First-principles data

P63/mcm Ti5Si3(10-10) on I-43d Bi4Ge3O12(110) was studied in r2SCAN+rVV10, where its shortest distance across equals 1.82 Å and its interface dipole equals -0.47 eV.

MgAu on 4H-SiC(000-1) was studied in r2SCAN with HSE06 band edges (remark: this method failed its lab check), where its electron barrier equals 1.94 eV and its hole barrier equals 1.19 eV.

a trigonal SnSe2(0001)/trigonal Te(10-10) stack was studied in r2SCAN+rVV10, where its work of separation equals 0.23 J/m², its shortest distance across equals 3.39 Å and its interface dipole equals 0.54 eV.

Within r2SCAN+rVV10 with dielectric-dependent hybrid r2SCAN band edges, tetragonal CuGaSe2(110) on cubic GaP(110) (remark: this method missed its lab check) is found to have a conduction offset (film less substrate) of -0.70 eV.